Calculated properties

At the r2SCAN meta-GGA level, HgPO2F2 (space group P-1) shows an electronic contribution to the dielectric constant of 2.85.
According to HSE06 hybrid DFT, Sc(CO3)F (space group Pmma) has an electronic contribution to the dielectric constant of 2.60, a frequency of the lowest Γ-point optical mode of 71 1/cm and a wavenumber of the highest vibrational mode at the Brillouin zone center with TO–LO splitting of 1817 1/cm.
At the HSE06 hybrid DFT level, Sc(CN2)F (space group Amm2, No. 38) shows an electronic contribution to the dielectric constant of 3.75, a frequency of the lowest Γ-point optical mode of 197 1/cm and a wavenumber of the highest vibrational mode at the Brillouin zone center with TO–LO splitting of 2340 1/cm.
According to HSE06 hybrid DFT, delafossite AgAlO2 (space group R-3m, No. 166) has an electronic contribution to the dielectric constant of 4.87, a frequency of the lowest Γ-point optical mode of 95 1/cm and a wavenumber of the highest vibrational mode at the Brillouin zone center with TO–LO splitting of 831 1/cm.
At the r2SCAN meta-GGA level, NaYMgSb2 (space group P3m1) shows an electronic contribution to the dielectric constant of 11.25.
According to HSE06 hybrid DFT, LaMoBO6 (space group P2_1, No. 4) has an electronic contribution to the dielectric constant of 3.64, a frequency of the lowest Γ-point optical mode of 61 1/cm and a wavenumber of the highest vibrational mode at the Brillouin zone center with TO–LO splitting of 1474 1/cm.
According to r2SCAN meta-GGA, Na2AuAs (space group Cmcm, No. 63) has an electronic contribution to the dielectric constant of 12.34, a frequency of the lowest Γ-point optical mode of 48 1/cm and a wavenumber of the highest vibrational mode at the Brillouin zone center with TO–LO splitting of 247 1/cm.
At the r2SCAN meta-GGA level, TlCa2BiTe4 (space group Cmmm, No. 65) shows an electronic contribution to the dielectric constant of 14.54.
According to r2SCAN meta-GGA, Cs2PoSeS (space group Imm2, No. 44) has an electronic contribution to the dielectric constant of 5.96, a frequency of the lowest Γ-point optical mode of 34 1/cm, a wavenumber of the highest vibrational mode at the Brillouin zone center with TO–LO splitting of 242 1/cm and an average polar-mode frequency ⟨ω⟩ of 52 1/cm.
According to r2SCAN meta-GGA, Li2IBr (space group R-3m) has an electronic contribution to the dielectric constant of 3.57.
According to r2SCAN meta-GGA, IrSbTe (space group P2_13, No. 198) has an electronic contribution to the dielectric constant of 17.70.
According to r2SCAN meta-GGA, Mg2TaN3 (space group C2/m, No. 12) has an electronic contribution to the dielectric constant of 7.31, a frequency of the lowest Γ-point optical mode of 36 1/cm, a wavenumber of the highest vibrational mode at the Brillouin zone center with TO–LO splitting of 734 1/cm and an average polar-mode frequency ⟨ω⟩ of 167 1/cm.
At the r2SCAN meta-GGA level, Al15AsO24 (space group R3, No. 146) shows an electronic contribution to the dielectric constant of 3.34, a frequency of the lowest Γ-point optical mode of 145 1/cm, a wavenumber of the highest vibrational mode at the Brillouin zone center with TO–LO splitting of 882 1/cm and an average polar-mode frequency ⟨ω⟩ of 247 1/cm.
At the r2SCAN meta-GGA level, wurtzite GaN (space group P6_3mc, No. 186) shows an electronic contribution to the dielectric constant of 5.40. As measured, it has an electronic permittivity of 5.4 (wurtzite).
At the r2SCAN meta-GGA level, NaBiS2 (space group R-3m) shows an electronic contribution to the dielectric constant of 7.62, a lowest optical phonon frequency of 78 1/cm, a wavenumber of the highest vibrational mode at the Brillouin zone center with TO–LO splitting of 276 1/cm and an in-phase vibration frequency of Na and its periodic replicas of 144 1/cm.
At the r2SCAN meta-GGA level, Ba2BiScO6 (space group Fm-3m, No. 225) shows an electronic contribution to the dielectric constant of 4.64, a frequency of the lowest Γ-point optical mode of 35 1/cm, a wavenumber of the highest vibrational mode at the Brillouin zone center with TO–LO splitting of 713 1/cm and an average polar-mode frequency ⟨ω⟩ of 149 1/cm.
At the r2SCAN meta-GGA level, Na3ScBr6 (space group P-31c, No. 163) shows an electronic contribution to the dielectric constant of 2.98, a lowest optical phonon frequency of 32 1/cm, a wavenumber of the highest vibrational mode at the Brillouin zone center with TO–LO splitting of 287 1/cm, a maximum principal refractive index n_max of 1.74 and a largest principal value of Z*(Sc) of 3.46 e.
According to r2SCAN meta-GGA, LiBO2 (space group Pca2_1, No. 29) has an electronic contribution to the dielectric constant of 2.59, a frequency of the lowest Γ-point optical mode of 118 1/cm and a wavenumber of the highest vibrational mode at the Brillouin zone center with TO–LO splitting of 1608 1/cm.
According to r2SCAN meta-GGA, Cs2AgBiCl6 double perovskite has an electronic contribution to the dielectric constant of 3.88.
At the DFT (PBEsol) level, Be2ThB2O7 (space group Pmn2_1, No. 31) shows an electronic contribution to the dielectric constant of 4.13, a frequency of the lowest Γ-point optical mode of 66 1/cm, a wavenumber of the highest vibrational mode at the Brillouin zone center with TO–LO splitting of 1182 1/cm and an average polar-mode frequency ⟨ω⟩ of 117 1/cm.
At the r2SCAN meta-GGA level, RbAlSiO4 (space group Pna21) shows an electronic contribution to the dielectric constant of 2.39, a frequency of the lowest Γ-point optical mode of 29 1/cm, a wavenumber of the highest vibrational mode at the Brillouin zone center with TO–LO splitting of 1170 1/cm and an average polar-mode frequency ⟨ω⟩ of 79 1/cm.
According to HSE06 hybrid DFT, Rb3GaO3 (space group C2/m, No. 12) has an electronic contribution to the dielectric constant of 2.78, a frequency of the lowest Γ-point optical mode of 43 1/cm and a wavenumber of the highest vibrational mode at the Brillouin zone center with TO–LO splitting of 646 1/cm.
According to r2SCAN meta-GGA, Na2GeO3 (space group Cmc21) has an electronic contribution to the dielectric constant of 2.58, a frequency of the lowest Γ-point optical mode of 138 1/cm, a wavenumber of the highest vibrational mode at the Brillouin zone center with TO–LO splitting of 857 1/cm, a wavenumber of the lowest infrared-active vibration of 178 1/cm and a zero-frequency birefringence of 0.56.
At the r2SCAN meta-GGA level, RuOsSi2 (space group P21) shows an electronic contribution to the dielectric constant of 26.35, a frequency of the lowest Γ-point optical mode of 136 1/cm and a wavenumber of the highest vibrational mode at the Brillouin zone center with TO–LO splitting of 493 1/cm.
According to r2SCAN meta-GGA, CsLi2AcF6 (space group Fm-3m, No. 225) has an electronic contribution to the dielectric constant of 2.65, a frequency of the lowest Γ-point optical mode of -154 1/cm and a wavenumber of the highest vibrational mode at the Brillouin zone center with TO–LO splitting of 492 1/cm.
According to r2SCAN meta-GGA, Pb2SnF6 (space group P2_1/c, No. 14) has an electronic contribution to the dielectric constant of 3.41.
According to r2SCAN meta-GGA, Na2PtF6 (space group P321, No. 150) has an electronic contribution to the dielectric constant of 2.16, a frequency of the lowest Γ-point optical mode of 37 1/cm and a wavenumber of the highest vibrational mode at the Brillouin zone center with TO–LO splitting of 618 1/cm.
According to r2SCAN meta-GGA, Ba(BF4)2 (space group I4/m, No. 87) has an electronic contribution to the dielectric constant of 1.70.
At the r2SCAN meta-GGA level, LiBa2TcO6 (space group Fm-3m, No. 225) shows an electronic contribution to the dielectric constant of 4.91, a lowest optical phonon frequency of 114 1/cm, a wavenumber of the highest vibrational mode at the Brillouin zone center with TO–LO splitting of 763 1/cm and an in-phase vibration frequency of Li and its periodic replicas of 302 1/cm.
At the r2SCAN meta-GGA level, TlBO2 (space group P2_1, No. 4) shows an electronic contribution to the dielectric constant of 3.80.
According to r2SCAN meta-GGA, Zr2N2Se (space group P63/mmc) has an electronic contribution to the dielectric constant of 9.35.
According to r2SCAN meta-GGA, Bi2SeS2 (space group R-3m, No. 166) has an electronic contribution to the dielectric constant of 12.95.